Simulation summary

Cu2AgAsS4 in C2, no. 5 was studied in DFT-r2SCAN, where its excess enthalpy over a mechanical mixture of I-42m Cu3AsS4 and I-42m Ag3AsS4 equals 24.02 meV/atom.
CuAg5As2S8 in C2, no. 5 was studied in rMS-RPBEl (remark: doubtful: it includes the strain energy of another functional's geometry), where its excess enthalpy over a mechanical mixture of I-42m Cu3AsS4 and I-42m Ag3AsS4 equals 3.576 meV/atom.